DFT results

PBEsol ΔSCF on r2SCAN+rVV10 geometries predicts that a surface O atom (bonded to 2 Ga and Zn; 3.1 Å below the surface's top heavy atom) of bare, unpassivated amorphous InGaZnO₄ (remark: its lab check passed, but had no case like this; one small patch, and a learned potential made the glass) has a binding energy E_b of the oxygen 1s level with respect to the vacuum level on a scale anchored to one measured peak of 536.50 eV and an O 1s relative binding energy (substrate line set to zero) of 0.41 eV. transition-state theory on r2SCAN+rVV10 predicts that the reaction Mo(CO)6 → Mo(CO)5* + CO at a full inhibitor layer of bis(dimethylamino)dimethylsilane (bound by SiMe2(NMe2)2 + H* → SiC4H12N* + C2H7N; 2.1 per nm²) on amorphous SiO2 with 4.1 OH per nm² (1.45 nm² cell, gas at 10 Pa) (remark: not checked against measurements; one patch of a glass that a learned potential made; the slab has a lower form; with estimated vibrations) has an activation energy of the reaction from the adsorbed state, from the local Arrhenius slope at 250 °C of 1.54 eV, a log10 of the forward prefactor in s⁻¹ at 250 °C, with the adsorbed state as the initial state of 12.5, a lg(k/s⁻¹) for the reaction starting from the adsorbed state, 250 °C of -2.3, a decadic logarithm of the reverse reaction rate constant, k in s⁻¹, at 250 °C of 9.6, an E_A (Arrhenius) for volatile product desorption at 250 °C of 0.07 eV and a log10 A (s⁻¹) for desorption of the gaseous product at 250 °C of 13.5. r2SCAN predicts that C diffusion along the Σ7(321)[-111] STGB in fcc Rh (remark: this method missed its lab check) has a ΔE for moving the solute from its most stable bulk Rh site to the segregation site (negative = downhill) of -0.45 eV. transition-state theory on HSE06-D3(BJ)//r2SCAN+rVV10 gives the reaction N-H* + Ru(tmm)(CO)3 → N-Ru(CO)3(tmm·H)* (Ru(tmm)(CO)3 = tricarbonyl(trimethylenemethane)ruthenium) at a full inhibitor layer of butylamine (bound by BuNH2 → C4H11N*; 1.7 per nm²) on amorphous Si3N4 with 4.3 NH2 and 4.3 NH per nm² (1.16 nm² cell, gas at 10 Pa) (remark: not checked against measurements; a higher saddle may lie on the way; an unconfirmed saddle; its edge-sharing tetrahedra may be unusually reactive; one patch of a glass that a learned potential made; the slab has a lower form; with estimated vibrations) an activation energy of the reaction from the adsorbed state, from the local Arrhenius slope at 250 °C of 1.38 eV, a lg(k/s⁻¹) for the reaction starting from the adsorbed state, 250 °C of -1.0 and a log10 of the site-normalised forward rate (s⁻¹) at 250 °C, reverse step neglected of -7.9. PBEsol predicts that the Al vacancy on Al-terminated CsCl-type ScAl(100) (ideal cut, lowest-energy termination) (remark: the same calculation in r2SCAN missed its lab check on pure metals' adatoms) has a hopping barrier of 1.22 eV and an Arrhenius activation energy for diffusion (formation + migration), stoichiometric material at 300 °C of 1.83 eV. HSE06 predicts that wurtzite GaN doped with Ca on 6.25% of cation sites and charge-compensated by vacancies on 2.08% of the N sites (fully relaxed, single Ga₄₅Ca₃N₄₇ SQS, single domain) (remark: not checked against measurements) has a C11 of 312 GPa, a C12 of 118 GPa, a C13 of 95 GPa, a C33 of 331 GPa and a C44 of 86 GPa. transition-state theory on ωB97M-V//r2SCAN+rVV10 predicts that the reaction C4H4N* + H2O → pyrrole + OH* at a full inhibitor layer of pyrrole (bound by pyrrole + OH* → C4H4N* + H2O; 3.3 per nm²) on non-crystalline HfO₂ with 6.7 surface OH groups per square nanometer (surface cell area 1.19 nm², p = 10 Pa) (remark: r2SCAN+rVV10 missed its lab check on layers' densities and losses; a higher saddle may lie on the way; one patch of a glass that a learned potential made; the loss may only thin the layer) has a log10(net TOF / s⁻¹) at 150 °C, without competing reactions of 2.9, a log10(net TOF / s⁻¹) at 250 °C, without competing reactions of 2.8, a log10(net TOF / s⁻¹) at 350 °C, without competing reactions of 2.4 and a log10(net TOF / s⁻¹) at 450 °C, without competing reactions of 2.1. transition-state theory on optB88-vdW//r2SCAN+rVV10 gives the reaction Hf(NMe2)4 → C8H23HfN4* + H* (by C-H scission; Hf(NMe2)4 = tetrakis(dimethylamido)hafnium) at a full inhibitor layer of acetylacetone (enol) (bound by Hacac → C5H7O2* + ½ H2; 2.5 per nm²) on bare Ru(0001) (1.57 nm² cell, gas at 10 Pa) (remark: not checked against measurements; the inhibitors move aside, over an unknown barrier; with estimated vibrations) a lg(k/s⁻¹) for the reaction starting from the adsorbed state, 250 °C of -0.9.